Computed values

When Ca2LaMoO6 [P21/c] is calculated with r²SCAN+U, the electron density-of-states effective mass is 0.90 m_e, the NC (300 K) is 2.1e+19 per cm³, the ΔE to next CB (same spin) is 0.05 eV, the opposite-spin CB edge relative to the overall CB minimum is 0.56 eV, the hole mass is 2.7 m_e and the density-of-states mass md* for holes is 1.7 m_e.